## IrNaS2 [No. 164], (0001) facet
r2SCAN results
E_vac − E_VBM: 1.8 eV

## GaBeSiBN4 [No. 82], (110) facet
r2SCAN results
E_vac − E_VBM: 5.7 eV

## SrMgCdP2 [C2/m], (111) surface
PBEsol results
E_vac − E_VBM: 3.9 eV

## BiGa(BO3)2 [R-3], (10-14) surface
r2SCAN results
E_vac − E_VBM: 6.8 eV

## Cd6Si2As5Cl5 [No. 5], (001) facet
r2SCAN results
E_vac − E_VBM: 6.8 eV

## Ba4Li2Si4O12Te [No. 121], (101) facet
r2SCAN results
E_vac − E_VBM: 4.0 eV

## Ge2Ta2O9 [No. 15], (100) facet
r2SCAN results
E_vac − E_VBM: 7.4 eV

## Sc2HgSe2S2 [No. 164], (0001) facet
r2SCAN+rVV10 results
E_vac − E_VBM: 6.8 eV

## cupric chromate [No. 2], (001) facet
r2SCAN+U+rVV10 results
E_vac − E_VBM: 8.1 eV

## Nb3Te2Br4 [No. 12], (100) facet
r2SCAN+D4 results
E_vac − E_VBM: 4.8 eV

## Al3VO6 [Pna21], (010) surface
r2SCAN+U results
E_vac − E_VBM: 6.3 eV

## Ca3LaSb3 [R-3], (0001) surface
r2SCAN+rVV10 results
E_vac − E_VBM: 4.2 eV

## NaRbGe2O5 [No. 14], (010) facet
r2SCAN results
E_vac − E_VBM: 5.6 eV

## samarium monoaluminate [No. 62], (112) facet
r2SCAN results
remark: 4f levels left out
E_vac − E_VBM: 6.7 eV

## Ta2Sr4O9 [No. 165], (0001) facet
r2SCAN results
E_vac − E_VBM: 2.7 eV

## InLa3O6 [No. 148], (21-34) facet
r2SCAN results
E_vac − E_VBM: 4.3 eV

## GeO2 [Pbcn], (110) surface
r2SCAN results
E_vac − E_VBM: 7.8 eV

## Sc2Sr3N4 [No. 52], (001) facet
r2SCAN results
E_vac − E_VBM: 2.6 eV

## Bi2CaO4 [No. 15], (10-1) facet
r2SCAN results
E_vac − E_VBM: 5.2 eV

## SnSrTe2 [No. 123], (110) facet
r2SCAN results
E_vac − E_VBM: 4.1 eV

## AlCdAgTe3 [No. 8], (010) facet
r2SCAN+rVV10 results
E_vac − E_VBM: 5.4 eV

## Ti2SnO5 [Cmcm], (010) surface
r2SCAN results
E_vac − E_VBM: 5.6 eV

## Al6Ca2O11 [No. 12], (110) facet
r2SCAN results
E_vac − E_VBM: 5.8 eV

## Mg13Cu2O16 [No. 12], (001) facet
r2SCAN+U+rVV10 results
E_vac − E_VBM: 7.3 eV